Simulation summary

Task: estimate the r²SCAN result for amorphous InGaZnO4 of low density (5.24 g/cm³) (remark: a learned potential made the glass).
Answer: fraction of indium atoms in 4-fold coordination 8 %, fraction of indium atoms in 5-fold coordination 66 %, fraction of indium atoms in 6-fold coordination 26 % and fraction of indium atoms in 7-fold coordination 1 %

Q: What does r²SCAN give for In-Al-O in the amorphous phase, cation composition In:Al = 2:1 (remark: a learned potential made the glass; not checked against measurements)?
A: The fraction of indium atoms in 4-fold coordination is 5 %, the fraction of indium atoms in 5-fold coordination is 44 %, the fraction of indium atoms in 6-fold coordination is 49 % and the fraction of indium atoms in 7-fold coordination is 2 %.

Q: What does r²SCAN give for In-Ge-O in the amorphous phase, cation composition In:Ge = 5:1 (remark: a learned potential made the glass; not checked against measurements)?
A: The fraction of indium atoms in 4-fold coordination is 2 %, the fraction of indium atoms in 5-fold coordination is 41 %, the fraction of indium atoms in 6-fold coordination is 54 % and the fraction of indium atoms in 7-fold coordination is 3 %.

Q: What does r²SCAN give for amorphous oxide of indium, gallium and zinc, metal atomic ratio 3:1:2 (remark: a learned potential made the glass)?
A: The fraction of indium atoms in 4-fold coordination is 3 %, the fraction of indium atoms in 5-fold coordination is 47 %, the fraction of indium atoms in 6-fold coordination is 48 % and the fraction of indium atoms in 7-fold coordination is 1 %.

Task: estimate the r²SCAN result for amorphous oxide of indium, gallium and zinc, metal atomic ratio 2:2:1 (remark: a learned potential made the glass).
Answer: fraction of indium atoms in 4-fold coordination 4 %, fraction of indium atoms in 5-fold coordination 44 %, fraction of indium atoms in 6-fold coordination 51 % and fraction of indium atoms in 7-fold coordination 0 %

Q: What does r²SCAN give for In-Hf-O in the amorphous phase, cation composition In:Hf = 5:1 (remark: a learned potential made the glass; not checked against measurements)?
A: The fraction of indium atoms in 4-fold coordination is 0 %, the fraction of indium atoms in 5-fold coordination is 33 %, the fraction of indium atoms in 6-fold coordination is 64 % and the fraction of indium atoms in 7-fold coordination is 3 %.

Q: What does r²SCAN give for amorphous In-Sn-Zn oxide (In:Sn:Zn = 1:1:1) (remark: a learned potential made the glass; not checked against measurements)?
A: The fraction of indium atoms in 4-fold coordination is 2 %, the fraction of indium atoms in 5-fold coordination is 37 %, the fraction of indium atoms in 6-fold coordination is 59 % and the fraction of indium atoms in 7-fold coordination is 2 %.

Q: What does r²SCAN give for amorphous oxide of indium, gallium and zinc, metal atomic ratio 5:1:6 (remark: a learned potential made the glass)?
A: The fraction of indium atoms in 4-fold coordination is 5 %, the fraction of indium atoms in 5-fold coordination is 49 %, the fraction of indium atoms in 6-fold coordination is 44 % and the fraction of indium atoms in 7-fold coordination is 1 %.

Q: What does r²SCAN give for In-Sb-O in the amorphous phase, cation composition In:Sb = 5:1 (remark: a learned potential made the glass; not checked against measurements)?
A: The fraction of indium atoms in 4-fold coordination is 4 %, the fraction of indium atoms in 5-fold coordination is 38 %, the fraction of indium atoms in 6-fold coordination is 55 % and the fraction of indium atoms in 7-fold coordination is 3 %.